First-principles data

At the PBE+D3(BJ) level, a sheet of As2S3 (+2% uniaxial strain in its plane, at right angles to a shortest lattice vector, other dimensions held) shows an electron affinity of 3.43 eV.
According to rSCAN, an isolated sheet of bismuth telluride (Bi₂Te₃) has an electron affinity of 4.47 eV.